Q: What does HSE06 hybrid DFT give for Pb₃S₂Br₂ in C2/m (remark: doubtful: it includes the strain energy of another functional's geometry)?
A: The ΔE_f is -0.76 eV atom⁻¹.

Q: What does DFT (PBEsol) give for ordered Fe₃Sn₀.₅Si₀.₅ in R3̄m?
A: The ΔE_f is -0.15 eV atom⁻¹.